DFT-r2SCAN gives Y6O5F8 (space group P2_12_12) a nearest neighbours (Y–O) of 2.15 Å and a nearest neighbours (Y–F) of 2.23 Å.

DFT-r2SCAN gives CaCu5 (space group P6/mmm) a mean Bader basin volume (Ca) of 13.2 Å³ and a mean Bader basin volume (Cu) of 15.1 Å³.